Computed values

We ran transition-state theory on rev-vdW-DF2//r2SCAN+rVV10 (no better than guessing on published processes) on the initial uptake of tricarbonyl(cycloheptatriene)molybdenum after the inhibitor 3-hexyne (100 Pa; a layer with a one-molecule gap in each cell wherever it stays) on bare W(110) versus amorphous Si3N4 with 4.3 NH2 and 4.3 NH per nm² (precursor at 10 Pa) (remark: this method missed its lab check on sticking probabilities; first steps on ideal surfaces, not a film's selectivity; one patch of a glass that a learned potential made; the slab has a lower form; this approach missed its lab check on selectivity; uptake on W(110) is rough) and found that its lg of the substrate-to-substrate uptake rate ratio, W(110) divided by Si$_{3}$N$_{4}$, T = 150 °C is 8.9, its lg of the substrate-to-substrate uptake rate ratio, W(110) divided by Si$_{3}$N$_{4}$, T = 250 °C is 6.6 and its lg of the substrate-to-substrate uptake rate ratio, W(110) divided by Si$_{3}$N$_{4}$, T = 350 °C is 5.1.